Relaxed structures from a DFT study of CH2 adsorbed on Mo(110) precovered with 8.9 Cl per nm²

They can include metastable forms and reference structures, such as a clean host or a free molecule. Learned potentials proposed many of the starting structures, and made any amorphous part.

A slab (CCl10H2Mo64), relaxed in rev-vdW-DF2 with the first 32 atoms held:
77
Lattice="10.9074 0 0 -3.6358 10.2836 0 0 0 22.5" pbc="T T F"
Mo 0 0 6
Mo 2.727 0 6
Mo 5.454 0 6
Mo 8.181 0 6
Mo -0.909 2.571 6
Mo 1.818 2.571 6
Mo 4.545 2.571 6
Mo 7.272 2.571 6
Mo -1.818 5.142 6
Mo 0.909 5.142 6
Mo 3.636 5.142 6
Mo 6.363 5.142 6
Mo -2.727 7.713 6
Mo 0 7.713 6
Mo 2.727 7.713 6
Mo 5.454 7.713 6
Mo 0.909 1.285 8.226
Mo 3.636 1.285 8.226
Mo 6.363 1.285 8.226
Mo 9.089 1.285 8.226
Mo 0 3.856 8.226
Mo 2.727 3.856 8.226
Mo 5.454 3.856 8.226
Mo 8.181 3.856 8.226
Mo -0.909 6.427 8.226
Mo 1.818 6.427 8.226
Mo 4.545 6.427 8.226
Mo 7.272 6.427 8.226
Mo -1.818 8.998 8.226
Mo 0.909 8.998 8.226
Mo 3.636 8.998 8.226
Mo 6.363 8.998 8.226
Mo 2.727 -0.001 10.348
Mo 4.538 2.562 10.358
Mo 6.366 5.146 10.376
Mo -2.717 7.726 10.386
Mo 10.901 0.003 10.455
Mo 1.81 2.577 10.455
Mo 7.274 2.576 10.472
Mo -1.817 5.141 10.471
Mo 3.64 5.145 10.472
Mo 0.005 7.707 10.455
Mo 5.453 7.714 10.471
Mo 1.827 10.278 10.455
Mo 9.987 2.582 10.556
Mo 0.907 5.146 10.574
Mo 2.741 7.705 10.556
Mo 4.549 10.282 10.574
Mo 7.275 6.432 12.449
Mo 3.625 1.27 12.461
Mo 5.429 3.821 12.511
Mo -1.796 9.029 12.465
Mo 0.975 1.241 12.664
Mo 9.091 1.29 12.666
Mo -0.002 3.862 12.658
Mo 1.821 6.431 12.666
Mo 0.845 9.046 12.664
Mo 3.641 8.999 12.658
Mo 6.274 1.373 12.808
Mo 2.839 3.801 12.808
Mo 8.106 3.86 12.753
Mo 4.572 6.357 12.752
Mo -0.98 6.485 12.797
Mo 6.441 8.95 12.796
C 4.504 2.51 14.033
H 3.867 1.609 14.39
Cl 6.348 5.121 14.483
Cl -2.629 7.85 14.5
Cl 10.411 0.403 14.605
Cl 7.812 2.16 14.643
Cl 1.306 2.899 14.576
Cl -1.248 4.76 14.63
Cl 3.068 5.514 14.643
Cl 0.546 7.38 14.606
Cl 4.904 8.122 14.629
Cl 2.299 9.91 14.576
H 4.787 2.908 15.022

A slab (CCl10H2Mo64), relaxed in rev-vdW-DF2 with the first 32 atoms held:
77
Lattice="10.9074 0 0 -3.6358 10.2836 0 0 0 22.5" pbc="T T F"
Mo 0 0 6
Mo 2.727 0 6
Mo 5.454 0 6
Mo 8.181 0 6
Mo -0.909 2.571 6
Mo 1.818 2.571 6
Mo 4.545 2.571 6
Mo 7.272 2.571 6
Mo -1.818 5.142 6
Mo 0.909 5.142 6
Mo 3.636 5.142 6
Mo 6.363 5.142 6
Mo -2.727 7.713 6
Mo 0 7.713 6
Mo 2.727 7.713 6
Mo 5.454 7.713 6
Mo 0.909 1.285 8.226
Mo 3.636 1.285 8.226
Mo 6.363 1.285 8.226
Mo 9.089 1.285 8.226
Mo 0 3.856 8.226
Mo 2.727 3.856 8.226
Mo 5.454 3.856 8.226
Mo 8.181 3.856 8.226
Mo -0.909 6.427 8.226
Mo 1.818 6.427 8.226
Mo 4.545 6.427 8.226
Mo 7.272 6.427 8.226
Mo -1.818 8.998 8.226
Mo 0.909 8.998 8.226
Mo 3.636 8.998 8.226
Mo 6.363 8.998 8.226
Mo 4.546 2.556 10.346
Mo -2.713 7.723 10.343
Mo 2.726 0.004 10.42
Mo 1.822 2.574 10.447
Mo 3.655 5.136 10.408
Mo 6.362 5.138 10.388
Mo 0.006 0.009 10.465
Mo -0.91 2.574 10.543
Mo 7.265 2.572 10.492
Mo 0.873 5.164 10.517
Mo 9.079 5.155 10.505
Mo -0.006 7.726 10.493
Mo 2.716 7.72 10.513
Mo 5.46 7.7 10.454
Mo 1.813 10.277 10.507
Mo 8.165 0.011 10.553
Mo 3.709 1.357 12.509
Mo 5.341 3.733 12.535
Mo 7.364 6.556 12.526
Mo -1.878 8.897 12.507
Mo 0.023 3.841 12.646
Mo 2.674 3.906 12.596
Mo 1.905 6.357 12.576
Mo 9.108 1.286 12.656
Mo 7.994 3.923 12.75
Mo 4.651 6.399 12.658
Mo 3.651 8.945 12.653
Mo 6.334 9.013 12.682
Mo 0.99 1.278 12.753
Mo 6.352 1.31 12.832
Mo 0.828 9.022 12.774
Mo -0.911 6.434 12.865
C 6.415 5.182 13.847
H 5.232 5.063 14.055
Cl -0.837 10.22 14.416
Cl 10.423 0.348 14.608
Cl 7.897 2.175 14.64
Cl 4.784 2.431 14.6
Cl 1.457 3.084 14.624
Cl -1.256 4.653 14.605
Cl 0.832 7.117 14.64
Cl -2.488 7.519 14.601
Cl 4.883 7.928 14.625
Cl 2.424 9.809 14.627
H 6.698 5.249 14.912

A slab (CCl10H2Mo64), relaxed in rev-vdW-DF2 with the first 32 atoms held:
77
Lattice="10.9074 0 0 -3.6358 10.2836 0 0 0 22.5" pbc="T T F"
Mo 0 0 6
Mo 2.727 0 6
Mo 5.454 0 6
Mo 8.181 0 6
Mo -0.909 2.571 6
Mo 1.818 2.571 6
Mo 4.545 2.571 6
Mo 7.272 2.571 6
Mo -1.818 5.142 6
Mo 0.909 5.142 6
Mo 3.636 5.142 6
Mo 6.363 5.142 6
Mo -2.727 7.713 6
Mo 0 7.713 6
Mo 2.727 7.713 6
Mo 5.454 7.713 6
Mo 0.909 1.285 8.226
Mo 3.636 1.285 8.226
Mo 6.363 1.285 8.226
Mo 9.089 1.285 8.226
Mo 0 3.856 8.226
Mo 2.727 3.856 8.226
Mo 5.454 3.856 8.226
Mo 8.181 3.856 8.226
Mo -0.909 6.427 8.226
Mo 1.818 6.427 8.226
Mo 4.545 6.427 8.226
Mo 7.272 6.427 8.226
Mo -1.818 8.998 8.226
Mo 0.909 8.998 8.226
Mo 3.636 8.998 8.226
Mo 6.363 8.998 8.226
Mo 4.534 2.558 10.397
Mo 6.347 5.127 10.357
Mo -0.021 7.739 10.431
Mo 8.172 7.709 10.424
Mo -0.912 10.28 10.368
Mo 7.272 10.27 10.445
Mo -0.905 2.572 10.523
Mo 1.811 2.584 10.459
Mo 7.28 2.57 10.478
Mo 0.917 5.145 10.52
Mo 3.639 5.138 10.485
Mo -1.805 5.161 10.458
Mo 2.741 7.71 10.537
Mo 5.463 7.697 10.486
Mo 1.828 10.274 10.486
Mo 4.552 10.282 10.55
Mo 3.626 1.289 12.46
Mo 7.151 6.267 12.483
Mo -1.691 9.127 12.54
Mo 0.919 1.299 12.64
Mo 8.184 3.8 12.64
Mo 5.451 3.896 12.566
Mo 1.685 6.535 12.611
Mo 3.668 8.994 12.627
Mo 9.13 1.274 12.669
Mo -0.002 3.898 12.658
Mo -0.944 6.444 12.669
Mo 6.496 8.987 12.741
Mo 6.277 1.403 12.825
Mo 2.859 3.87 12.805
Mo 4.511 6.362 12.847
Mo 0.943 8.996 12.776
C 4.581 2.529 14.04
Cl 8.156 7.647 14.304
H 3.808 1.794 14.424
Cl 10.431 0.381 14.641
Cl 7.864 2.254 14.612
Cl 1.32 2.914 14.558
Cl 6.065 5.231 14.592
Cl 2.791 5.705 14.636
Cl 4.936 8.155 14.597
Cl 2.441 9.886 14.587
Cl -1.096 4.945 14.672
Cl -0.568 9.694 14.71
H 4.933 2.914 15.012

A slab (CCl10H2Mo64), relaxed in rev-vdW-DF2 with the first 32 atoms held:
77
Lattice="10.9074 0 0 -3.6358 10.2836 0 0 0 22.5" pbc="T T F"
Mo 0 0 6
Mo 2.727 0 6
Mo 5.454 0 6
Mo 8.181 0 6
Mo -0.909 2.571 6
Mo 1.818 2.571 6
Mo 4.545 2.571 6
Mo 7.272 2.571 6
Mo -1.818 5.142 6
Mo 0.909 5.142 6
Mo 3.636 5.142 6
Mo 6.363 5.142 6
Mo -2.727 7.713 6
Mo 0 7.713 6
Mo 2.727 7.713 6
Mo 5.454 7.713 6
Mo 0.909 1.285 8.226
Mo 3.636 1.285 8.226
Mo 6.363 1.285 8.226
Mo 9.089 1.285 8.226
Mo 0 3.856 8.226
Mo 2.727 3.856 8.226
Mo 5.454 3.856 8.226
Mo 8.181 3.856 8.226
Mo -0.909 6.427 8.226
Mo 1.818 6.427 8.226
Mo 4.545 6.427 8.226
Mo 7.272 6.427 8.226
Mo -1.818 8.998 8.226
Mo 0.909 8.998 8.226
Mo 3.636 8.998 8.226
Mo 6.363 8.998 8.226
Mo 2.72 0.006 10.396
Mo 5.46 0.01 10.444
Mo 4.539 2.575 10.387
Mo 7.261 2.579 10.401
Mo 6.357 5.146 10.388
Mo 9.082 5.132 10.444
Mo 0.002 7.712 10.444
Mo 8.173 7.717 10.395
Mo -0.879 2.558 10.506
Mo 1.833 2.575 10.49
Mo 0.922 5.131 10.547
Mo 3.636 5.142 10.513
Mo 2.742 7.704 10.547
Mo 5.455 7.697 10.49
Mo -3.631 10.28 10.483
Mo 4.567 10.26 10.506
Mo 3.618 1.246 12.509
Mo 5.51 3.812 12.501
Mo 7.307 6.461 12.509
Mo -1.779 8.968 12.494
Mo 6.369 1.273 12.63
Mo 9 1.349 12.582
Mo -0.038 3.848 12.642
Mo 8.192 3.855 12.631
Mo 1.797 6.442 12.644
Mo 3.631 9.036 12.642
Mo -0.906 6.423 12.707
Mo 0.914 8.998 12.707
Mo 2.771 3.751 12.811
Mo 4.66 6.42 12.809
Mo 0.868 1.232 12.866
Mo 6.399 9.055 12.867
C 10.236 0.474 14.193
Cl 2.494 0.138 14.53
H 9.32 1.124 14.51
Cl 4.401 2.667 14.501
Cl 6.228 5.241 14.496
Cl 7.972 7.888 14.533
Cl 1.162 2.995 14.642
Cl -1.435 4.682 14.615
Cl 3.033 5.569 14.599
Cl 0.479 7.375 14.625
Cl 4.834 8.188 14.642
Cl 2.38 10.078 14.615
H 10.608 0.212 15.195

A slab (CCl10H2Mo64), relaxed in rev-vdW-DF2 with the first 32 atoms held:
77
Lattice="10.9074 0 0 -3.6358 10.2836 0 0 0 22.5" pbc="T T F"
Mo 0 0 6
Mo 2.727 0 6
Mo 5.454 0 6
Mo 8.181 0 6
Mo -0.909 2.571 6
Mo 1.818 2.571 6
Mo 4.545 2.571 6
Mo 7.272 2.571 6
Mo -1.818 5.142 6
Mo 0.909 5.142 6
Mo 3.636 5.142 6
Mo 6.363 5.142 6
Mo -2.727 7.713 6
Mo 0 7.713 6
Mo 2.727 7.713 6
Mo 5.454 7.713 6
Mo 0.909 1.285 8.226
Mo 3.636 1.285 8.226
Mo 6.363 1.285 8.226
Mo 9.089 1.285 8.226
Mo 0 3.856 8.226
Mo 2.727 3.856 8.226
Mo 5.454 3.856 8.226
Mo 8.181 3.856 8.226
Mo -0.909 6.427 8.226
Mo 1.818 6.427 8.226
Mo 4.545 6.427 8.226
Mo 7.272 6.427 8.226
Mo -1.818 8.998 8.226
Mo 0.909 8.998 8.226
Mo 3.636 8.998 8.226
Mo 6.363 8.998 8.226
Mo 6.365 5.155 10.34
Mo -0.923 10.282 10.344
Mo 4.54 2.571 10.398
Mo -0.016 7.715 10.396
Mo 8.177 7.718 10.418
Mo 5.448 0.001 10.454
Mo 8.184 0 10.544
Mo -0.895 2.556 10.545
Mo 1.819 2.564 10.51
Mo 7.264 2.576 10.472
Mo 0.913 5.128 10.511
Mo 3.645 5.133 10.496
Mo -1.812 5.164 10.454
Mo 2.759 7.695 10.523
Mo 5.458 7.711 10.5
Mo 7.272 10.277 10.494
Mo 3.571 1.178 12.516
Mo 5.478 3.984 12.538
Mo 7.146 6.309 12.502
Mo -1.676 9.077 12.522
Mo 1.704 6.497 12.581
Mo 0.955 8.963 12.616
Mo 3.618 9.016 12.643
Mo 9.075 1.281 12.655
Mo 8.195 3.825 12.652
Mo -0.03 3.893 12.653
Mo -0.944 6.45 12.663
Mo 0.922 1.278 12.819
Mo 6.192 1.36 12.761
Mo 2.853 3.85 12.771
Mo 6.466 8.969 12.758
Mo 4.521 6.423 12.887
C 4.629 2.599 13.922
H 3.534 2.423 14.207
Cl 8.163 7.728 14.349
Cl 2.528 0.155 14.598
Cl 7.744 2.228 14.579
Cl 1.207 3.046 14.634
Cl -1.245 4.921 14.624
Cl 6.064 5.281 14.608
Cl 2.79 5.728 14.634
Cl 4.857 8.203 14.64
Cl 2.195 9.806 14.604
Cl 10.278 0.416 14.662
H 5.033 2.683 14.946

A slab (Cl10Mo64), relaxed in rev-vdW-DF2 with the first 32 atoms held:
74
Lattice="10.9074 0 0 -3.6358 10.2836 0 0 0 22.5" pbc="T T F"
Mo 0 0 6
Mo 2.727 0 6
Mo 5.454 0 6
Mo 8.181 0 6
Mo -0.909 2.571 6
Mo 1.818 2.571 6
Mo 4.545 2.571 6
Mo 7.272 2.571 6
Mo -1.818 5.142 6
Mo 0.909 5.142 6
Mo 3.636 5.142 6
Mo 6.363 5.142 6
Mo -2.727 7.713 6
Mo 0 7.713 6
Mo 2.727 7.713 6
Mo 5.454 7.713 6
Mo 0.909 1.285 8.226
Mo 3.636 1.285 8.226
Mo 6.363 1.285 8.226
Mo 9.089 1.285 8.226
Mo 0 3.856 8.226
Mo 2.727 3.856 8.226
Mo 5.454 3.856 8.226
Mo 8.181 3.856 8.226
Mo -0.909 6.427 8.226
Mo 1.818 6.427 8.226
Mo 4.545 6.427 8.226
Mo 7.272 6.427 8.226
Mo -1.818 8.998 8.226
Mo 0.909 8.998 8.226
Mo 3.636 8.998 8.226
Mo 6.363 8.998 8.226
Mo 2.741 0.02 10.388
Mo 1.812 2.574 10.44
Mo 4.532 2.553 10.389
Mo 7.276 2.576 10.446
Mo 3.639 5.147 10.446
Mo 6.355 5.131 10.396
Mo -2.719 7.724 10.394
Mo -0.005 7.707 10.448
Mo 1.823 10.279 10.44
Mo 7.268 10.278 10.448
Mo -1.817 5.141 10.471
Mo 5.452 7.713 10.47
Mo 9.986 2.58 10.555
Mo 0.895 5.151 10.554
Mo 2.739 7.704 10.554
Mo 4.558 10.273 10.554
Mo 3.637 1.286 12.503
Mo 5.43 3.823 12.495
Mo 7.271 6.426 12.476
Mo -1.795 9.031 12.494
Mo 9.09 1.284 12.65
Mo 1.816 6.428 12.65
Mo 0.962 1.222 12.669
Mo 6.309 1.347 12.668
Mo 0.013 3.847 12.654
Mo 2.804 3.826 12.668
Mo 0.831 9.027 12.669
Mo 3.623 9.007 12.654
Mo 8.125 3.891 12.772
Mo 4.595 6.386 12.771
Mo -0.966 6.465 12.771
Mo 6.417 8.957 12.771
Cl 1.433 2.841 14.544
Cl 6.297 5.048 14.501
Cl -2.656 7.812 14.504
Cl 2.202 10.011 14.544
Cl 10.409 0.415 14.597
Cl 7.771 2.153 14.597
Cl -1.227 4.721 14.637
Cl 3.075 5.472 14.596
Cl 0.558 7.381 14.597
Cl 4.86 8.129 14.636
